Calculated properties

Calculations on intermetallic Sc2TcAu in P4/mmm with r2SCAN yield a net magnetization of 0.0 μB per atom.
Calculations on ordered Cs0.75Rb0.125Na0.125Pb in Pa-3 with r2SCAN+rVV10 yield an enthalpy of formation of -0.4 eV/atom.
With r2SCAN+rVV10, we obtain for the (110) surface of Sr3Ag8TiNb3O13 in P-1 a surface formation energy of 1.2 J/m^2.
With Boltzmann equation in r2SCAN+rVV10, we obtain for gallium telluride (Ga2Te3) in Cc (temperature: 300) a mean κ_lat at T = 300 K obtained by solving the phonon Boltzmann equation with r2SCAN force constants of 3.30 W/(m K), a lattice thermal conductivity along the least conductive direction at 300 K (BTE, r2SCAN) of 2.55 W/(m K), a κL anisotropy (max/min) at 300 K from the r²SCAN phonon BTE of 1.52, a r2SCAN Boltzmann-equation mean phonon linewidth relative to frequency at 300 K of 1.07 % and a ratio of coherence conductivity κc to total lattice thermal conductivity κL at 300 K (BTE with the r2SCAN functional) of 1.96 %. Experimentally, Ga2Te3 (sphalerite, F-43m) has a thermal conductivity of 0.469 W/(m K) (300 K, lattice part).
Calculations on cesium copper cadmium sulfide (Cs4Cu2Cd5S8) in Pnc2 with r2SCAN yield a volume per atom of 28 Å3/atom.
With r2SCAN+rVV10, we obtain for lithium selenide (Li3Se4) in P-1 a net magnetization of 0.0 μB per atom.
With r2SCANh, we obtain for zinc tantalum oxide (Zn4Ta2O9) in P-3c1 a net magnetization of 0.0 μB per atom.
Calculations on indium gallium oxide (InGaO3) in R3c (temperature: 300, carriers: electrons, doping: 19) with r2SCAN yield an AMSET n-type PF_best/PF_worst at 300 K and the optimal doping for the best axis of 1.1, a maximum figure of merit zT under electron doping at 300 K using an assumed lattice thermal conductivity of 0.10, a deformation potential constant E1 for electrons of 7.3 eV, an ε∞ (AMSET input) of 4.3, a relative permittivity εr (static, AMSET input) of 14.3 and an effective polar optical phonon energy of 71 meV.
With HSE06, we obtain for HgCd2ZnSe4 in I-42m a calculated Eg of 1.2 eV.
Calculations on NaAl2GeAs in P3m1 (temperature: 300, mass of: Na, mass: 6.9) with Boltzmann equation in PET-MAD, on a structure that the potential relaxed and DFT didn't, with Na's mass set to 6.9 yield a proportion of lattice thermal conductivity due to intermode tunnelling at 300 K (Boltzmann transport, ML interatomic potential, modified mass for one element) of 1.71 %, a MLP-BTE ratio of four-phonon to total scattering for heat-conducting modes at T = 300 K, with the mass of one atomic species altered of 10.0 %, a κ-weighted median phonon MFP at 300 K with mass substitution on one element (Boltzmann transport, ML force field) of 27.5 nm, a κL along a at 300 K (MLIP + BTE, one element's mass changed) of 7.57 W/(m K), a κph,b (300 K, BTE with an ML potential, modified mass for one atomic species) of 7.57 W/(m K) and a c-axis κL at 300 K (MLIP, phonon BTE, one element's mass modified) of 1.50 W/(m K).
With r2SCAN+rVV10, we obtain for rubidium praseodymium cadmium sulfide (RbPrCdS3) in Cmcm a ρ of 4.24 g/cm³ and an energy above the convex hull of competing phases of 40 meV per atom.
With r2SCAN, we obtain for palladium gallium arsenide (PdGaAs) in F-43m an enthalpy of formation of -0.3 eV/atom.